Computed values

Pd7Pb (space group I4/mmm) by GFN1-xTB (tight binding) (remark: without LO-TO splitting) => highest Γ-point phonon frequency 181 cm⁻¹
Zr3Ti3Ge2P (space group P-62m) by PBEsol (remark: without LO-TO splitting) => highest Γ-point phonon frequency 422 cm⁻¹